DFT results

Formula  Space group  Case  Method  Volume [Å³/atom]
monoclinic Cd3Zn3S2Te4  Cm, #8  +0.5% biaxial strain in the (001) plane  Stillinger-Weber (force field)  28.0